compound; space group; system; theory; remark; result
hydrogen-terminated 4H-SiC(000-1) with one C-H bond per top-layer C atom; -; etch step (*Si)3CH + H(g) → (*Si)2CH2 + *Si• (H• breaking the C-Si back bond, from the C side), 0.98 nm² cell; HSE06-D3(BJ)//r2SCAN+rVV10; "this method missed its lab check on barriers; a lower path may exist; on the hexagonally stacked one of this polytype's two terraces; semilocal DFT tends to lower or remove radicals' barriers"; "barrier height ΔE‡ above the adsorbed pre-reaction complex 1.17 eV; barrier height relative to the separated reactants 1.14 eV; reverse barrier height 0.69 eV; Ea,overall (largest value of later-state energy minus earlier-state energy) 1.17 eV"
Si0.5Ge0.5(100)-(2×1) with one H on each dimer atom, then O added at 3.3 per nm²; -; recoil ejection of SiH from the surface, kick along the outward normal to the group SiH as a whole, which has 1 Si-Ge and 2 Si-O bonds to the surface and whose Si lies 1.36 Å below the highest atom, 1.22 nm² cell at 0 K; r2SCAN meta-GGA; -; "initial length of the Si–Ge bond to the surface 2.44 Å; mean length of its Si–O bonds with the surface prior to the kick 1.63 Å; Si-H bond length within the group before the kick 1.48 Å; group Bader charge q_Bader before recoil 1.76 e; mean Bader charge on the bonded O neighbors before the kick -1.63 e"
gas-phase ligand-exchange reaction SnCl2 + SiF4 → SnClF + SiClF3; -; -; transition-state theory with Eckart tunneling on r2SCAN-D4//ωB97X-D3(BJ); not checked against measurements; "log10 rate constant (cm3 molecule-1 s-1, 100 °C, high-P limit) -22.3; log10 rate constant (cm3 molecule-1 s-1, 200 °C, high-P limit) -20.5; log10 rate constant (cm3 molecule-1 s-1, 300 °C, high-P limit) -19.4; log10 rate constant (cm3 molecule-1 s-1, 400 °C, high-P limit) -18.6"
CH2C(O)CHC(C)O(ads) → CH2C(O)CHCO(ads) + C(ads) on Rh(100); -; -; harmonic transition-state theory on rev-vdW-DF2; this method missed its lab check on barriers; "log10 of the forward rate constant in s⁻¹ at 200 °C 4.2; log10 of the forward rate constant in s⁻¹ at 300 °C 5.8; log10 of the forward rate constant in s⁻¹ at 400 °C 6.9; log10 of the reverse rate coefficient in s⁻¹ per surface site at 300 °C, for unit coverages of the reacting species -2.9"
Ti3SiC2; P63/mmc; added Mg atom, having taken the site of one Si, which it pushed off; r2SCAN meta-GGA; -; "Mg magnetic moment 0 μB; defect relaxation volume 16.3 Å3; minimum Mg-Ti distance 2.76 Å; minimum Mg-Si distance 2.89 Å"
interstitial hydrogen in amorphous gallium tin zinc oxide (Ga:Sn:Zn = 1:2:4); -; mean over sites; HSE06 (relaxed in HSE06); "a learned potential made the glass; not checked against measurements; a larger cell would probably lower r2SCAN's barrier at some sites"; Ea,min of the single hop from H on metal to hydroxyl, q = -1 0.90 eV
isolated system of one neutral lanthanum atom and one neutral lead atom; -; lowest electronic state found, relative to the separate atoms; scalar-relativistic CCSD(T); not checked against measurements; interatomic potential energy U(r) at r = 1.1 Å 252.5 eV
fivefold site of GaF3(01-12); -; ligand transfer F* + GeCl4 → Cl* + GeFCl3, which hands Cl to a top Ga atom (originally bonded to 5 F), 2.01 nm² cell; HSE06-D3(BJ)//r2SCAN+rVV10; "not checked against measurements; the ligand ends on another atom"; reaction energy from the most strongly bound state found to the separated products 1.13 eV